Computed values

| Formula | Case | Functional | Remark | min. Y-O bond distance [Å] | Largest bonded Y–O distance [Å] | d(Y–O_ads) [Å] |
|---|---|---|---|---|---|---|
| bare bixbyite Y2O3(111) | surface Y atom (bonded to 5 O, and to O of the adsorbate; 1.0 Å below the adsorbate-free surface's top heavy atom; one of 3 alike) beside reacted acetic acid (split into C2H3O2 (on Y) and H (on O)), coverage 0.52 per nm² | r²SCAN+rVV10 | other products may be lower | 2.20 | 2.34 | 2.50 |